DFT results

Al2SnO5 (space group Cmcm, no. 63) / rigid-ion Morse (force field) / compression modulus: 190 GPa
LiAlS2 (space group R3m, no. 160), (11-20)-oriented surface, 11.3 Å slab / vdW-DF-cx / electron affinity (EA): 3.7 eV
AgAu (space group P4/mmm, no. 123) / PBEsol / density: 15.10 g cm⁻³ / mean nearest-neighbor separation: 2.851 Å / average distance from Ag to its 12 nearest neighbors: 2.873 Å / average distance from Au to its 12 nearest neighbors: 2.873 Å
GaAl7As4Sb4 (space group Cm, no. 8) / PBEsol / formation enthalpy: -0.2 eV atom⁻¹